With r2SCAN molecular dynamics, we obtain for the recoil ejection of SiF from the surface of β-Si<sub>3</sub>N<sub>4</sub>(0001) with a density of 6.0 nm⁻² F and 6.0 nm⁻² NH (kick 50° from the outward normal at a random open azimuth to the group SiF as a whole, which has 3 Si-N bonds to the surface and whose Si lies 1.28 Å below the highest atom, 1.50 nm² cell at 0 K) (remark: not checked against measurements; it probably has to squeeze past another atom; a weaker kick sends it skimming sideways, and might free it in the end; the threshold for a recoil of one of its atoms alone could be quite different) a minimum recoil energy for ejection of 26.8 eV and a ratio of threshold recoil energy to frozen-atom removal energy of 2.03. Calculations on the recoil ejection of Al from the surface of bare AlN(10-10) (kick along the outward normal to the Al atom, which has 4 Al-N bonds to the surface and lies 0.76 Å below the highest atom, 0.93 nm² cell at 0 K) with r2SCAN molecular dynamics (remark: not checked against measurements) yield a minimum recoil energy for ejection of 17.1 eV and a ratio of threshold recoil energy to frozen-atom removal energy of 1.23. Calculations on the recoil ejection of Hf from the surface of HfO<sub>2</sub>(-111) (monoclinic), bare then modified, O ⟶ 2 Cl at 3.1 nm⁻² (kick along the outward normal to Hf, 5 Hf-O and 1 Hf-Cl bonds to the surface, 2.63 Å below the highest atom, 1.31 nm² cell at 0 K) with r2SCAN molecular dynamics (remark: not checked against measurements; may be off, as the trajectory didn't conserve energy well; it probably has to squeeze past another atom) yield a threshold recoil energy for ejection of Hf as HfO<sub>2</sub> of 22.0 eV.